Calculated properties

Q: What does DFT-r2SCAN give for Hf8CN4 (R-3m, no. 166)?
A: The permittivity at 633 nm (ε1) is 1.6 and the permittivity at 633 nm (ε2) is 20.

Task: estimate the r2SCAN+rVV10 result for WMoTeSe2S (P3m1, no. 156).
Answer: permittivity at 633 nm (ε1) 19 and permittivity at 633 nm (ε2) 7.3

Task: estimate the DFT-r2SCAN result for TiTa5Ir2 (P-4m2, no. 115).
Answer: permittivity at 633 nm (ε1) 5.3 and permittivity at 633 nm (ε2) 39

Q: What does DFT-r2SCAN give for Sc2MnAl3 (P63/mmc)?
A: The permittivity at 633 nm (ε1) is -2.4 and the permittivity at 633 nm (ε2) is 21.

Task: estimate the DFT-r2SCAN result for Sc2NiSi3 (Fmmm, no. 69).
Answer: permittivity at 633 nm (ε1) 3.0 and permittivity at 633 nm (ε2) 20

Q: What does DFT-r2SCAN give for Pt6Zn5Ga (Immm, no. 71)?
A: The permittivity at 633 nm (ε1) is -4.9 and the permittivity at 633 nm (ε2) is 13.

Q: What does DFT-r2SCAN give for Hf3Cu6Ga5 (Immm, no. 71)?
A: The permittivity at 633 nm (ε1) is -0.56 and the permittivity at 633 nm (ε2) is 18.

Q: What does DFT-r2SCAN give for Tl6PoO12 (R-3)?
A: The permittivity at 633 nm (ε1) is 6.5 and the permittivity at 633 nm (ε2) is 2.7.

Q: What does DFT-r2SCAN give for HfTa2Ga2 (P4/mbm, no. 127)?
A: The permittivity at 633 nm (ε1) is 4.0 and the permittivity at 633 nm (ε2) is 15.

Q: What does DFT-r2SCAN give for Zr2AgGa2 (C2/m, no. 12)?
A: The permittivity at 633 nm (ε1) is 0.36 and the permittivity at 633 nm (ε2) is 16.

Q: What does DFT-r2SCAN give for Y2Ga3Sn3 (Pmmm, no. 47)?
A: The permittivity at 633 nm (ε1) is -18 and the permittivity at 633 nm (ε2) is 29.

Task: estimate the DFT-r2SCAN result for CaPdPtAl2 (P4/nmm).
Answer: permittivity at 633 nm (ε1) -13 and permittivity at 633 nm (ε2) 11

Task: estimate the DFT-r2SCAN result for CaY3Ir8 (R3m).
Answer: permittivity at 633 nm (ε1) -14 and permittivity at 633 nm (ε2) 36

Task: estimate the DFT-r2SCAN result for Pr2AuP3 (Pnma).
Answer: permittivity at 633 nm (ε1) 13 and permittivity at 633 nm (ε2) 15

Task: estimate the DFT-r2SCAN result for Mg4PdAg2In (R-3m).
Answer: permittivity at 633 nm (ε1) -27 and permittivity at 633 nm (ε2) 23

Task: estimate the DFT-r2SCAN result for YMgGaSn (Pmmm, no. 47).
Answer: permittivity at 633 nm (ε1) -10 and permittivity at 633 nm (ε2) 24